Calculated properties

formula, space group, system, functional, result
Mg₄SeTe₃, R3m, "under biaxial strain of -2.4% in the (0001) plane, other dimensions fixed", PBEsol+D3, energy difference ΔE with respect to the unstrained lattice 10.71 meV atom⁻¹; direction-averaged in-plane stress σip (positive for tension) -2.503 GPa
Mg₂AsP₃, C2, -, rVV10, electron band mass 0.17 m_e